formula; symmetry; functional; remark; λ; mean free path of electrons at room temperature [nm]
TaZr₃C₂N₂; No. 65; r2SCAN; -; 0.687; 5.218
tungsten phosphide (WP₄); No. 15; PBEsol; doubtful; 0.108; 28.36
intermetallic PtAu₂; No. 63; PBEsol; -; 0.130; 33.20
ordered Mg₀.₈₇₅Zn₀.₁₂₅; No. 225; r2SCAN; -; 0.366; 15.72